crystal	symmetry	case	theory	remark	result
otherwise clean InAs(001) with the β2(2×4) reconstruction	-	reaction Cl* + H* → HCl(g) (recombinative desorption) at a threefold atom at the trench's edge and the dimer atom that it bears (In-Cl and As-H), 2.96 nm² simulation cell	transition-state theory on r2SCAN+rVV10	this method missed its lab check on barriers; the products lie above the transition state	log10 k (k in s⁻¹) at 400 °C 5.4; log10 k (k in s⁻¹) at 550 °C 6.8; log10 k (k in s⁻¹) at 700 °C 7.8
OH-terminated anatase TiO2(001) (4.7 terminal OH nm⁻²)	-	C atom (bonded to 2 H, C and Si) of intact adsorbed Si(nPr)Cl3, surface concentration Γ = 0.78 nm⁻²	r2SCAN ΔSCF on r2SCAN+rVV10 geometries	its lab check passed, but had no case like this; the real surface's full reconstruction is left out	C 1s binding energy (referenced to the vacuum level of the adsorbate-free surface, calibrated to one measured line) 289.47 eV
HfO2:Sc (6.25 cat%) in the monoclinic P21/c phase with compensating V_O on 1.56% of sites	-	on a (001) polar-phase template at +2% epitaxial strain, in its own energetically favored orientation, one Hf30Sc2O63 quasirandom configuration	DFT-r2SCAN	not checked against measurements	energy referenced to the polar Pca21 film -94.5 meV per formula unit
monoclinic HfO2	P21/c	La on Hf's site next to W on Hf's site, charge -1, spin 1, about C1 symmetry, nucleus: W with 7 O at 1.97 to 2.21 Å, part of the defect and with the most spin	r2SCAN on HSE06 geometries	transition-metal guests' couplings missed their lab check; the orbital term is left out, and may be large; the isotropic part lacks core polarization; in a test radical the isotropic part was over 25% off the all-electron value	axial hyperfine parameter b for ¹⁸³W (with A∥ = a + 2b) -8.47 MHz
amorphous multicomponent oxide with In, Ga and Zn cations in a mole ratio of 2:2:1	-	mean spectrum of 8 random O atoms, sample 8, generated by quenching, no defect introduced, smeared by 1 eV, energy axis anchored to the peak position measured for ZnO	r2SCAN with half a core hole	not checked against measurements; a learned potential made the glass	oxygen K-edge photoabsorption cross section at peak 1 of 2 0.90 Mb; cross section at the 2nd of 2 maxima in the O K-edge NEXAFS 1.13 Mb
reaction H2O2* → 2 OH* on Rh(111) precovered with 1.3 hfac per nm²	-	1.57 nm² cell, hfac: hexafluoroacetylacetonate	RPBE//rev-vdW-DF2	the saddle is mainly another motion than the bond's breaking	activation barrier for the back reaction starting from separately adsorbed products 2.45 eV
O-vacancy defect near the interface between SiO2 and Si(111)	-	2.4 Å deep in the a-SiO2 layer measured from interface 1, bonded to 2 Si	DFT-r2SCAN	one site in one model; the carrier is trapped on other atoms nearby; its rebonding leaves an atom further out short of a bond; the same calculation in HSE06 missed its lab check	U_eff (q = +1) -0.75 eV
isolated P adatom on W(211)	-	-	transition-state theory on PBEsol	the same calculation in r2SCAN+rVV10 missed its lab check on barriers	surface-diffusion hop rate per path, second-lowest-barrier direction, 25 °C 5.3e-09 s⁻¹; surface-diffusion hop rate per path, second-lowest-barrier direction, 100 °C 8.5e-05 s⁻¹; surface-diffusion hop rate per path, second-lowest-barrier direction, 250 °C 5.3 s⁻¹; surface-diffusion hop rate per path, second-lowest-barrier direction, 400 °C 2400 s⁻¹
bare monoclinic ZrO2(-111)	-	I atom (bonded to Hf, and to Zr of the surface; I-Hf 2.95 Å, I-surface Zr 3.06 Å) of intact adsorbed HfI4, coverage 0.75 per nm²	r2SCAN ΔSCF on r2SCAN+rVV10 geometries	its lab check passed, but had no case like this	I 3d5/2 binding energy (referenced to the vacuum level of the adsorbate-free surface, calibrated to one measured line) 624.32 eV
Cl/NH-terminated β-Si3N4(0001) (6.0 Cl/nm², 6.0 NH/nm²)	-	etch step (*N)SiCl3 + HCl(g) → *NH + SiCl4(g) (HCl breaking the last Si-N back bond; once the site has reacted with 2 HCl), lateral cell size: 1.50 nm²	r2SCAN+rVV10	includes the strain of a crowded layer; charges from the smooth valence density	net Bader charge on the Si atom involved in the reaction at the transition state 2.90 e; net Bader charge on the N atom involved in the reaction at the transition state -2.12 e; net Bader charge on the Cl atom involved in the reaction at the transition state -0.55 e; net Bader charge on the H atom involved in the reaction at the transition state 0.41 e
amorphous InGaZnO4 of low density (5.53 g/cm³)	-	Zn atom (neighbours O at 1.91, 1.96 and 2.17 Å; H at 1.59 Å; nearest metal In at 2.96 Å; 1.59 Å from the defect) at two interstitial H from a split H2 (charge 0; as one H on metal and a hydroxyl; the metals nearest to either H are Zn at 1.6 Å, Ga at 2.4 Å, Zn at 2.5 Å, Ga at 2.6 Å and Zn at 2.7 Å)	HSE06 on r2SCAN geometries	such values missed their lab check; a learned potential made the glass	electric quadrupole interaction constant C_Q(⁶⁷Zn) 37.7 MHz; ηQ 0.45
wurtzite cadmium selenide	P6_3mc	cadmium-site manganese, atoms exchanged with reservoirs of the pure elements	r2SCAN+rVV10 with HSE06 band edges	not checked against measurements	formation energy (EF = Eg/2) -0.42 eV; favoured charge state with the Fermi energy at the middle of the band gap 0.00 e
gallium nitride	-	gallium-site vacancy next to nitrogen-site sulfur, lowest-energy structure taken separately for each charge	DFT-r2SCAN	the spin is unsure; its two charges lie on unlike sites or axes; not checked against measurements	(0/+1) thermodynamic transition level above the valence band edge 0.64 eV; rate of change with pressure of ET − EV for the (+1/0) level -6 meV/GPa; d[EC − ε(+1/0)]/dP 42 meV/GPa
clean Si0.5Ge0.5(001) (2 × 1)	-	band of the Si-H stretch of SiH2 bonded to C and Si (2 modes per cell) at the reacting site after the step SiH3CH3(g) → SiH2CH3* + H* (at the two atoms of one dimer (bare Si and bare Si)), slab model with a cell area of 2.5 nm²	DFT-PBEsol	not checked against measurements; the product may have lower forms	infrared intensity I⊥ (per cell, field perpendicular to the surface plane) 14 km/mol
reaction Ni(dmap)2* → Ni(dmap)* + dmap* on Al/Ni-terminated NiAl(110) precovered with 1.8 dmap per nm²	-	1.64 nm² cell, dmap: 1-dimethylamino-2-propoxide	harmonic transition-state theory on optB88-vdW//rev-vdW-DF2	the same calculation in rev-vdW-DF2 missed its lab check on clean surfaces' barriers; the layer rearranges into a higher form than its reference, and a lower one may exist; the search may have missed a lower arrangement of the layer; any barrier to entering the layer is left out; DFT didn't follow the whole path; may be too fast, as any rise to the separated fragments isn't counted	log10 of the reactive sticking probability at 300 °C, assuming no blocking by the layer -3.7
CaMgSi2O6 (amorphous)	-	one He atom, at the transition state in the bottleneck of one simulation cell, centered 1.92 Å from the nearest atom of the unperturbed glass, shortest contact He···Ca 2.14 Å	r2SCAN+rVV10	a learned potential made the glass; bonds of the glass change; what the saddle joins is unconfirmed; the barrier is only a lower bound for its path	Bader atomic charge Q(He) -0.04 e; maximum atomic displacement of the glass 1.52 Å; strain energy of the glass network 0.34 eV; ΔE_strain remaining in the host after gas removal 0.12 eV